Simulation summary

We ran r²SCAN on Ca₄AuZn₂ (space group I4/mmm, #139) and found that its nearest neighbours (Ca–Au) is 3.15 Å and its nearest neighbours (Ca–Zn) is 3.15 Å.

When NiPd5As4 (space group C2/m) is calculated with r²SCAN, the nearest neighbours (Ni–As) is 2.40 Å and the nearest neighbours (Pd–As) is 2.45 Å.

When MgTiZn (space group P4/nmm, #129) is calculated with r²SCAN, the nearest neighbours (Ti–Zn) is 2.72 Å and the nearest neighbours (Mg–Zn) is 2.85 Å.

We ran r2SCAN+rVV10 on RaPb₅Br₁₂ (space group C2/m, #12) and found that its nearest neighbours (Pb–Br) is 3.03 Å and its nearest neighbours (Ra–Br) is 3.28 Å.